DFT results

Calculations on tetragonal LaCu<sub>2</sub>O<sub>4</sub> in #88 with HSE06 yield an electronic part of the relative permittivity (ε<sub>el</sub>) of 5.83, a refractive index n of 2.41, a refractive index anisotropy (Δn) of 0.371, an electronic zero-frequency reflectivity R(0) of 0.172 and an optical polarizability of 12.4 Å³ per formula unit.
With r²SCAN, we obtain for SrCF in C2/m an electronic part of the relative permittivity (ε<sub>el</sub>) of 2.71, a lattice contribution to the permittivity ε<sub>latt</sub> of 4.60, a refractive index n of 1.65, a refractive index anisotropy (Δn) of 0.082, an electronic zero-frequency reflectivity R(0) of 0.060 and an optical polarizability of 4.60 Å³ per formula unit.
With HSE06, we obtain for tetragonal Ca<sub>4</sub>Se<sub>3</sub>S in #123 an electronic part of the relative permittivity (ε<sub>el</sub>) of 4.84, a refractive index n of 2.20, a refractive index anisotropy (Δn) of 0.002, an electronic zero-frequency reflectivity R(0) of 0.141 and an optical polarizability of 26.9 Å³ per formula unit.
With HSE06, we obtain for trigonal Cs<sub>3</sub>Fe<sub>2</sub>Cl<sub>9</sub> in #164 an electronic part of the relative permittivity (ε<sub>el</sub>) of 3.38, a refractive index n of 1.84, a refractive index anisotropy (Δn) of 0.050, an electronic zero-frequency reflectivity R(0) of 0.087 and an optical polarizability of 40.7 Å³ per formula unit.
With HSE06, we obtain for tetragonal PdSi<sub>3</sub>P<sub>4</sub> in #121 an electronic part of the relative permittivity (ε<sub>el</sub>) of 14.0, a refractive index n of 3.74, a refractive index anisotropy (Δn) of 0.164, an electronic zero-frequency reflectivity R(0) of 0.335 and an optical polarizability of 28.3 Å³ per formula unit.
Calculations on AgZn3GaS5 in P1 with HSE06 yield an electronic part of the relative permittivity (ε<sub>el</sub>) of 5.35, a refractive index n of 2.31, a refractive index anisotropy (Δn) of 0.027, an electronic zero-frequency reflectivity R(0) of 0.157 and an optical polarizability of 28.8 Å³ per formula unit.
Calculations on monoclinic GaSbF<sub>6</sub> in #12 with r²SCAN (remark: has imaginary modes) yield an electronic part of the relative permittivity (ε<sub>el</sub>) of 2.58, a refractive index n of 1.61, a refractive index anisotropy (Δn) of 0.012, an electronic zero-frequency reflectivity R(0) of 0.054, an optical polarizability of 10.2 Å³ per formula unit and an ω<sub>LO</sub>,max of 576 1/cm.
With PBEsol+U, we obtain for trirutile V<sub>2</sub>WO<sub>6</sub> an electronic part of the relative permittivity (ε<sub>el</sub>) of 8.33, a lattice contribution to the permittivity ε<sub>latt</sub> of 42.3, a refractive index n of 2.89, a refractive index anisotropy (Δn) of 0.107, an electronic zero-frequency reflectivity R(0) of 0.236 and an optical polarizability of 16.2 Å³ per formula unit.
Calculations on cubic Tl<sub>3</sub>TaSe<sub>4</sub> (thallium tantalum selenide) in #217 with r²SCAN and r²SCAN+rVV10 yield an electronic part of the relative permittivity (ε<sub>el</sub>) of 7.24, a lattice contribution to the permittivity ε<sub>latt</sub> of 10.4, a refractive index n of 2.69, a refractive index anisotropy (Δn) of 0.000, an electronic zero-frequency reflectivity R(0) of 0.210 and an optical polarizability of 39.3 Å³ per formula unit.
Calculations on Sr3CoRuO6 in C2/c with r²SCAN+U and HSE06 yield an electronic part of the relative permittivity (ε<sub>el</sub>) of 4.32, a lattice contribution to the permittivity ε<sub>latt</sub> of 8.50, a refractive index n of 2.08, a refractive index anisotropy (Δn) of 0.189, an electronic zero-frequency reflectivity R(0) of 0.123 and an optical polarizability of 18.7 Å³ per formula unit.
With HSE06, we obtain for α-strontium uranate an electronic part of the relative permittivity (ε<sub>el</sub>) of 4.88, a refractive index n of 2.21, a refractive index anisotropy (Δn) of 0.208, an electronic zero-frequency reflectivity R(0) of 0.142 and an optical polarizability of 11.1 Å³ per formula unit.
With r²SCAN, we obtain for rhombohedral Y<sub>2</sub>O<sub>3</sub> (yttrium oxide) in #167 an electronic part of the relative permittivity (ε<sub>el</sub>) of 3.86, a lattice contribution to the permittivity ε<sub>latt</sub> of 11.1, a refractive index n of 1.97, a refractive index anisotropy (Δn) of 0.052, an electronic zero-frequency reflectivity R(0) of 0.106 and an optical polarizability of 8.49 Å³ per formula unit. As measured, Y2O3 (Ia-3) has an electronic permittivity of 3.72 (square of refractive index) and a refractive index of 1.92 (average index).
With r²SCAN+rVV10 and HSE06, we obtain for orthorhombic Ni(O<sub>2</sub>)<sub>2</sub>F<sub>2</sub> in #29 an electronic part of the relative permittivity (ε<sub>el</sub>) of 2.46, a lattice contribution to the permittivity ε<sub>latt</sub> of 0.92, a refractive index n of 1.57, a refractive index anisotropy (Δn) of 0.183, an electronic zero-frequency reflectivity R(0) of 0.049 and an optical polarizability of 6.99 Å³ per formula unit.
Calculations on orthorhombic Pb<sub>2</sub>Sb<sub>2</sub>O<sub>7</sub> (lead antimonate) in #46 with r²SCAN yield an electronic part of the relative permittivity (ε<sub>el</sub>) of 4.97, a lattice contribution to the permittivity ε<sub>latt</sub> of 19.2, a refractive index n of 2.23, a refractive index anisotropy (Δn) of 0.027, an electronic zero-frequency reflectivity R(0) of 0.145 and an optical polarizability of 21.1 Å³ per formula unit.
Calculations on orthorhombic BaAl<sub>2</sub>Si<sub>3</sub>O<sub>4</sub>N<sub>4</sub> in #36 with HSE06 yield an electronic part of the relative permittivity (ε<sub>el</sub>) of 3.14, a refractive index n of 1.77, a refractive index anisotropy (Δn) of 0.068, an electronic zero-frequency reflectivity R(0) of 0.078 and an optical polarizability of 18.3 Å³ per formula unit.
With HSE06, we obtain for tetragonal Al<sub>2</sub>SbP in #115 an electronic part of the relative permittivity (ε<sub>el</sub>) of 8.72, a refractive index n of 2.95, a refractive index anisotropy (Δn) of 0.042, an electronic zero-frequency reflectivity R(0) of 0.244 and an optical polarizability of 16.8 Å³ per formula unit.
With r²SCAN+U and HSE06, we obtain for orthorhombic FeAlF<sub>5</sub> in #71 an electronic part of the relative permittivity (ε<sub>el</sub>) of 2.06, a lattice contribution to the permittivity ε<sub>latt</sub> of 4.13, a refractive index n of 1.44, a refractive index anisotropy (Δn) of 0.007, an electronic zero-frequency reflectivity R(0) of 0.032 and an optical polarizability of 5.17 Å³ per formula unit.
With HSE06, we obtain for rhombohedral MnAl<sub>2</sub>Sb<sub>2</sub>(PO<sub>4</sub>)<sub>6</sub> in #148 an electronic part of the relative permittivity (ε<sub>el</sub>) of 2.69, a refractive index n of 1.64, a refractive index anisotropy (Δn) of 0.019, an electronic zero-frequency reflectivity R(0) of 0.059 and an optical polarizability of 36.5 Å³ per formula unit.
Calculations on cubic Hf<sub>3</sub>N<sub>4</sub> (hafnium(IV) nitride) in #227 with r²SCAN yield an electronic part of the relative permittivity (ε<sub>el</sub>) of 8.00, a lattice contribution to the permittivity ε<sub>latt</sub> of 43.6, a refractive index n of 2.83, a refractive index anisotropy (Δn) of 0.000, an electronic zero-frequency reflectivity R(0) of 0.228 and an optical polarizability of 15.4 Å³ per formula unit.
With r²SCAN+U and HSE06, we obtain for orthorhombic NiSeO<sub>3</sub> (nickel selenite) in #62 an electronic part of the relative permittivity (ε<sub>el</sub>) of 4.24, a lattice contribution to the permittivity ε<sub>latt</sub> of 5.06, a refractive index n of 2.06, a refractive index anisotropy (Δn) of 0.147, an electronic zero-frequency reflectivity R(0) of 0.120 and an optical polarizability of 6.84 Å³ per formula unit.
With r²SCAN+U and HSE06, we obtain for orthorhombic Sr<sub>4</sub>FeRuO<sub>8</sub> in #65 an electronic part of the relative permittivity (ε<sub>el</sub>) of 4.84, a lattice contribution to the permittivity ε<sub>latt</sub> of 18.4, a refractive index n of 2.20, a refractive index anisotropy (Δn) of 0.117, an electronic zero-frequency reflectivity R(0) of 0.141 and an optical polarizability of 25.8 Å³ per formula unit.
With HSE06, we obtain for RuSi4P4 in P1 an electronic part of the relative permittivity (ε<sub>el</sub>) of 12.5, a refractive index n of 3.53, a refractive index anisotropy (Δn) of 0.090, an electronic zero-frequency reflectivity R(0) of 0.312 and an optical polarizability of 28.7 Å³ per formula unit.
With HSE06, we obtain for tetragonal perovskite strontium hafnate an electronic part of the relative permittivity (ε<sub>el</sub>) of 3.88, a refractive index n of 1.97, a refractive index anisotropy (Δn) of 0.025, an electronic zero-frequency reflectivity R(0) of 0.107 and an optical polarizability of 8.00 Å³ per formula unit.
With r²SCAN and r²SCAN+rVV10, we obtain for orthorhombic ZnAl<sub>4</sub>S<sub>7</sub> in #31 an electronic part of the relative permittivity (ε<sub>el</sub>) of 4.10, a lattice contribution to the permittivity ε<sub>latt</sub> of 2.19, a refractive index n of 2.03, a refractive index anisotropy (Δn) of 0.087, an electronic zero-frequency reflectivity R(0) of 0.115 and an optical polarizability of 35.1 Å³ per formula unit.